First-principles data

Task: estimate the hybrid DFT (HSE06) result for CdAl2Te4 in P-42m.
Answer: E_f -0.6 eV/atom

Q: What does PET-OMat-S (machine-learned potential) give for Ag2Al3 in I4/mmm, no. 139?
A: The E_f is 0.0 eV/atom.

Task: estimate the hybrid DFT (HSE06) result for GaIn3N3As in P3m1, no. 156 (remark: doubtful: it includes the strain energy of another functional's geometry).
Answer: E_f 0.1 eV/atom

Task: estimate the DFT (LDA) result for Fe3Pt2 in P-3m1, no. 164 (remark: doubtful: it includes the strain energy of another functional's geometry).
Answer: E_f 0.3 eV/atom

Task: estimate the LAK result for Zr5Cu3 in P4/mmm (remark: doubtful: it includes the strain energy of another functional's geometry).
Answer: E_f -0.1 eV/atom

Q: What does r2SCAN+rVV10 give for Ru2Sn3Pb in Fmm2, no. 42?
A: The E_f is 0.0 eV/atom.

Q: What does SOGGA11 give for CrFe5Pd in R3m (remark: doubtful: it includes the strain energy of another functional's geometry)?
A: The E_f is 0.2 eV/atom.

Task: estimate the hybrid DFT (HSE06) result for SrHOF in P6_3mc, no. 186.
Answer: E_f -2.7 eV/atom

Q: What does r2SCAN+rVV10 give for ZrTi3Te8 in R-3m?
A: The E_f is -0.9 eV/atom.

Task: estimate the rev-vdW-DF2 result for YCu3P2 in P-3m1, no. 164.
Answer: E_f -0.6 eV/atom

Task: estimate the TM result for ordered Sn0.5Ge0.5S0.5Te0.5 in Pm, no. 6 (remark: doubtful: it includes the strain energy of another functional's geometry).
Answer: E_f -0.3 eV/atom

Task: estimate the DFT (LDA) result for Pb4Sn3Se2Te5 in R3m, no. 160 (remark: doubtful: it includes the strain energy of another functional's geometry).
Answer: E_f -0.4 eV/atom

Task: estimate the DFT (r2SCAN) result for RuRh2Al3 in P4/mmm, no. 123.
Answer: E_f -1.1 eV/atom

Q: What does PET-OMat-S (machine-learned potential) give for Ti2Ni3Rh3 in R-3m, no. 166?
A: The E_f is -0.5 eV/atom.

Task: estimate the PET-OMAD-S (machine-learned potential) result for Sr2Zn3Al5 in P-4m2, no. 115.
Answer: E_f -0.2 eV/atom

Q: What does PET-OMat-S (machine-learned potential) give for C2H7NS in Cc (remark: doubtful: it includes the strain energy of another functional's geometry)?
A: The E_f is -0.3 eV/atom.

Q: What does revTPSS give for ordered SrAgBiSe1.5S1.5 in Pm, no. 6 (remark: doubtful: it includes the strain energy of another functional's geometry)?
A: The E_f is -0.9 eV/atom.

Q: What does vdW-DF-cx give for ordered CaHf0.5Zr1.5Ir2 in C222, no. 21 (remark: doubtful: it includes the strain energy of another functional's geometry)?
A: The E_f is -0.6 eV/atom.

Task: estimate the DFT (r2SCAN) result for Sn8Se5STe2 in F222.
Answer: E_f -0.3 eV/atom

Task: estimate the DFT-PBEsol result for Co3AgCu4In4 in P3m1, no. 156.
Answer: E_f 0.2 eV/atom

Q: What does DFT-PBEsol give for CoIrHf3Si4 in Cm, no. 8?
A: The E_f is -0.8 eV/atom.

Task: estimate the r2SCAN+D3(BJ)+SOC result for Ba2Pt3HgSn4 in P-4m2.
Answer: E_f -0.8 eV/atom

Q: What does PET-OMat-S (machine-learned potential) give for Fe12NiPd3 in Pm-3m, no. 221?
A: The E_f is 0.1 eV/atom.

Q: What does PET-OMat-S (machine-learned potential) give for Mn2Ni2PdCu in I4/mmm, no. 139 (I4/mmm order with 67% unlike pairs)?
A: The E_f is -0.1 eV/atom.

Q: What does SevenNet-0 (machine-learned potential) give for Co7Au in Fm-3m, no. 225?
A: The E_f is 0.1 eV/atom.

Q: What does DFT (r2SCAN) give for Ti2V3N5 in P-6m2, no. 187 (remark: doubtful)?
A: The E_f is -1.5 eV/atom.

Q: What does r2SCAN+SOC give for Ti3MoC4 in I4/mmm?
A: The E_f is -0.8 eV/atom.

Task: estimate the DFT-PBEsol result for Ni8Mg in I4/mmm, no. 139.
Answer: E_f 0.0 eV/atom

Task: estimate the DFT (r2SCAN) result for InGaNSb in P3m1, no. 156.
Answer: E_f 0.0 eV/atom

Task: estimate the DFT (LDA) result for RuPt8 in I4/mmm, no. 139 (remark: doubtful: it includes the strain energy of another functional's geometry).
Answer: E_f 0.0 eV/atom

Task: estimate the DFT (r2SCAN) result for Cs3Rb3Bi2 in P3m1.
Answer: E_f -0.5 eV/atom

Q: What does DFT-PBEsol give for In2AlGaSe4 in P1?
A: The E_f is -0.5 eV/atom.